DFT results

Task: estimate the DFT-HSE06 result for SrNiAs₂ (space group Cmcm) (remark: doubtful: it includes the strain energy of another functional's geometry).
Answer: ΔEf -0.78 eV atom⁻¹

Task: estimate the PET-OMat-S (machine-learned potential) result for Sn₃Ge₅S₂Se₄Te₂ (space group I4mm).
Answer: ΔEf -0.25 eV atom⁻¹